Calculated properties

| formula | symmetry | system | method | elastic Debye temperature [K] |
|---|---|---|---|---|
| YMgNaI$_6$ | P312 | on the lattice of NaMgBiI6 | DFT-PBEsol | 120.1 |
| VHfZr$_4$N$_6$ | C2/m | - | DFT-r2SCAN | 484.6 |
| PtPd$_2$Yb | P4/mmm | - | DFT-PBEsol | 263.9 |
| SnCdTlKSe$_4$ | I222 | - | DFT-PBEsol | 167.1 |